Computed values

Pt2S2SeTe (P3m1) by rVV10 -> formation energy from the elements 0.04 eV/atom
HfGe2SiO8 (Pm), biaxial ε∥ = -0.8%, (001) plane by r²SCANh -> computed minimum vertical band gap 3.464 eV
Mo2S3Se, sheet, +2.4% biaxial strain in its plane by r²SCAN -> computed energy band gap 1.12 eV
antimony triselenide (Sb2Se3), two-dimensional (2D) nanosheet by GGA-PBE -> average in-plane Young's modulus Y2D 65.55 N/m
orthorhombic MgGeN2 (Pna21), -0.75% uniaxial strain along [001] by SevenNet-l3i5 (machine-learned potential) -> energy relative to the unstrained structure 0.491 meV per atom, uniaxial stress (tension positive) -1.726 GPa
Al4P3As (Pmm2) by RPBE+D3 -> computed energy band gap 1.42 eV
lithium hexafluoroplatinate(IV) (Li2PtF6) (P4_2/mnm), biaxial ε∥ = +1%, (001) plane by mBJ -> computed minimum vertical band gap 3.976 eV
Tl3CoMnO8 (P2_1/m) by r²SCAN -> largest local spin magnetic moment μ_spin 0.050 μ_B
Ag2Al3 (P-3m1) by r²SCAN (remark: without LO-TO splitting) -> ω_max(Γ) 299 1/cm
NbSSe, two-dimensional (2D) nanosheet, isotropic in-plane strain of +0.75% by GGA-PBE (remark: without LO-TO splitting) -> ω_max(Γ) 355 1/cm
WMoS4 (P-6m2), biaxial ε∥ = +3%, (0001) plane by GFN1-xTB (tight binding) (remark: doubtful: it relaxed to a cell whose proportions differ from the given one's by over 8%) -> energy relative to the unstrained structure 19.64 meV per atom, half-trace of the in-plane stress tensor (compression negative) 5.790 GPa
SnSi7 (P-43m), +1% equibiaxial strain in (001), other strain components zero by PET-OMAD-S (machine-learned potential) -> minimum optical phonon frequency ω_min at the Γ point (imaginary modes negative) 87.19 1/cm
Zr2HfGeO8 (Cm), on the lattice of Zr2TiGeO8 by GGA-PBEsol -> average electron effective mass 0.96 m₀
Ga5AlN6 (Cm), biaxial ε∥ = -2.4%, (001) plane by HSE06@PBE -> computed minimum vertical band gap 3.727 eV
CoPt3Ge4 (Pm), biaxial ε∥ = +1.5%, (001) plane by SevenNet-l3i5 (machine-learned potential) -> volume 16.0 A^3/atom
NaVO2 (R-3m), biaxial ε∥ = +3%, (001) plane by PBE+U (remark: not the ground state) -> net magnetization 0.50 μ_B/atom
SnBiSbS4, sheet by GGA-PBE (remark: doubtful) -> VBM depth below vacuum 5.87 eV
Ta3Zr2C3Si2 (R3m) by GGA-PBEsol -> mass density 9.694 g cm⁻³, mean nearest-neighbour distance 2.310 Å, unit-cell parameter a 3.198 Å, unit-cell edge length c 47.45 Å, average Zr-site bond length (3 nearest neighbors) 2.253 Å
tungsten diselenide (WSe2), two-dimensional (2D) nanosheet, cell parameters taken from WS2 by HSE06@PBE -> electron affinity χ 3.22 eV
HfTaSi2O8 (C2/m), -2.25% equibiaxial strain in (100), other strain components zero by r²SCAN+D3(BJ) -> energy relative to the unstrained structure 16.29 meV per atom, half-trace of the in-plane stress tensor (compression negative) -9.959 GPa
NaCl-type tin antimonide by LDA -> formation energy from the elements 0.01 eV/atom
AuTlI4 (P2_1/c), biaxial ε∥ = +1.5%, (001) plane by HSE -> computed minimum vertical band gap 0.799 eV
Al8Se5S3 (P3m1) by HSE06@PBE -> computed minimum vertical band gap 3.104 eV
CuF (P63mc) by GGA-PBE (remark: without LO-TO splitting) -> ω_max(Γ) 421 1/cm